First-principles data

According to r2SCAN, Ba2AgIn (P4/mmm) has a states at the Fermi level of 0.57 per eV per atom.
At the r2SCAN level, holmium rhodium germanide (Ho₂RhGe₂) (#12) shows an electrons per atom (filled shells, Ho 5d) of 2.1, a band centre from the Fermi level (filled shells, Ho 5d) of -2.55 eV, an electrons per atom (filled shells, Rh 4d) of 8.4, a band centre from the Fermi level (filled shells, Rh 4d) of -2.66 eV, an electrons per atom (filled shells, Ge 4s) of 1.3 and a band centre from the Fermi level (filled shells, Ge 4s) of -8.99 eV.
At the r2SCAN+rVV10 level, the Yb-Bi compound Yb₄Bi₃ (#220) shows a volume of 30 Å³ per atom.
According to r2SCAN, the Ba-Mg-Zn compound Ba₃MgZn₂ (#123) has a states at the Fermi level of 0.75 per eV per atom.
At the r2SCAN level, the Rh-Ti-In compound Rh₂TiIn (#123) shows a calculated band gap of 0.0 eV.
According to r2SCAN, Na2TiSi4O11 (I4/m) has a hole mass (along c) of 18 m_e.
According to r2SCAN+rVV10, CsYP2Se4S3 (C2) has a formation energy of -0.9 eV per atom.
At the r2SCAN level, the Hf-Ga-Al compound HfGaAl (#74) shows a unscreened plasma energy of free electrons of 2.41 eV, a least unscreened plasma energy over polarisations of 2.32 eV, a lowest plasmon of 17.01 eV, a sunlight absorbed by an opaque piece of 42 %, a daylight through a 10 nm film of 14 % and a width of hyperbolic range of 0.00 eV.